Calculated properties

Task: estimate the GFN1-xTB (tight binding) result for NbWMo2S8 [P3m1] (+1.5% biaxial strain in the (0001) plane) (remark: doubtful: the average over energy may be far from the value at the Fermi level itself, and can even change the other way).
Answer: DOS near E_F (about ±0.4 eV) 0.242 states/eV per atom

Q: What does DFT-LDA give for As3B2Ga [No. 156]?
A: The DOS near E_F (about ±0.4 eV) is 0.082 states/eV per atom.

Q: What does GGA-PBEsol give for cobalt nickel silicide (Co2NiSi6) [No. 63]?
A: The DOS near E_F (about ±0.4 eV) is 0.261 states/eV per atom and the relative energy E_rel (reference: I4/mmm ordering) is -3.314 meV per atom.

Q: What does TPSS give for ordered HfTa0.5Nb0.5N2 [No. 156] (P3m1 order with 10% unlike pairs)?
A: The DOS near E_F (about ±0.4 eV) is 0.298 states/eV per atom.

Task: estimate the r²SCAN result for ordered TiSi0.625Ge0.375 [No. 10] (+3% uniaxial strain along [001], other dimensions held).
Answer: DOS near E_F (about ±0.4 eV) 0.519 states/eV per atom

Q: What does GGA-PBE give for ordered IrPdGe0.25Si1.75 [No. 6] (+4.5% shear strain between [010] and [001])?
A: The DOS near E_F (about ±0.4 eV) is 0.261 states/eV per atom, the strain energy per atom is 7.464 meV per atom and the shearing stress (τ) is 3.518 GPa.

Task: estimate the GGA-PBE result for C2GeTi3 [No. 194] (at 1.5 GPa).
Answer: DOS near E_F (about ±0.4 eV) 0.310 states/eV per atom

Task: estimate the GGA-PBE result for barium strontium niobium oxide (BaSr2Nb3O9) [No. 123] (remark: doubtful).
Answer: DOS near E_F (about ±0.4 eV) 0.238 states/eV per atom

Q: What does GGA-PBEsol give for P8Si3Zr3 [No. 174]?
A: The DOS near E_F (about ±0.4 eV) is 0.363 states/eV per atom.

Q: What does GGA-PBEsol give for niobium manganese silicide (Nb5Mn5Si6) [No. 157]?
A: The DOS near E_F (about ±0.4 eV) is 0.813 states/eV per atom, the spin polarization near the Fermi level is -7.38 % and the maximum local spin moment is 2.715 μB.

Task: estimate the rVV10 result for rhenium titanium molybdenum telluride (ReTiMo2Te8) [No. 25].
Answer: DOS near E_F (about ±0.4 eV) 0.603 states/eV per atom, spin polarization near the Fermi level 2.54 % and maximum local spin moment 0.180 μB

Q: What does DFT-LDA give for Bi2SbS3 [P3m1]?
A: The DOS near E_F (about ±0.4 eV) is 0.143 states/eV per atom.

Task: estimate the PBE+D3(BJ) result for hafnium platinum selenide (Hf2Pt3Se10) [No. 164] (on the lattice of Ti2Pt3Se10).
Answer: DOS near E_F (about ±0.4 eV) 0.194 states/eV per atom

Q: What does GGA-PBE give for Ti7Cu3Al4 [P4mm]?
A: The DOS near E_F (about ±0.4 eV) is 0.979 states/eV per atom and the spin polarization near the Fermi level is 0.83 %.

Task: estimate the LAK result for GeIrMoSi [No. 25] (at 9 GPa).
Answer: DOS near E_F (about ±0.4 eV) 0.468 states/eV per atom

Q: What does r²SCAN give for tantalum molybdenum chromium nitride (Ta3Mo2CrN6) [No. 156] (+0.5% biaxial strain in the (0001) plane)?
A: The DOS near E_F (about ±0.4 eV) is 0.426 states/eV per atom.

Q: What does PW91 give for ordered NiMo0.5W0.5Si4 [No. 21]?
A: The DOS near E_F (about ±0.4 eV) is 0.664 states/eV per atom.

Task: estimate the GGA-PBEsol result for hafnium scandium titanium silicide (Hf3ScTi4Si8) [No. 6] (+1.6% biaxial strain in the (001) plane).
Answer: DOS near E_F (about ±0.4 eV) 0.415 states/eV per atom, strain energy per atom 7.590 meV per atom and mean in-plane stress σ_∥ (positive = tensile) 4.677 GPa

Q: What does RPBE give for AgRu intermetallic [No. 187]?
A: The DOS near E_F (about ±0.4 eV) is 1.334 states/eV per atom.

Task: estimate the GGA-PBE result for Al4NbSb4Sc2V [No. 21] (+1.6% biaxial strain in the (010) plane, other dimensions held).
Answer: DOS near E_F (about ±0.4 eV) 0.555 states/eV per atom

Q: What does vdW-DF-cx give for gold silver antimonide (Au4Ag5Sb3) [No. 156]?
A: The DOS near E_F (about ±0.4 eV) is 0.276 states/eV per atom.

Q: What does DFT-LDA give for TiVSi4 [P2/c] (-1% uniaxial strain along [100])?
A: The DOS near E_F (about ±0.4 eV) is 0.370 states/eV per atom, the strain energy per atom is 1.067 meV per atom and the uniaxial stress (+ tensile, − compressive) is -2.567 GPa.

Task: estimate the GGA-PBEsol result for AuCuSn2 intermetallic [No. 164] (-1.5% biaxial strain in the (0001) plane).
Answer: DOS near E_F (about ±0.4 eV) 0.324 states/eV per atom, strain energy per atom 5.306 meV per atom and mean in-plane stress σ_∥ (positive = tensile) -2.532 GPa

Task: estimate the PW91 result for tungsten germanide (W5Ge3) [No. 140] (remark: doubtful: the average over energy may be far from the value at the Fermi level itself, and can even change the other way).
Answer: DOS near E_F (about ±0.4 eV) 0.616 states/eV per atom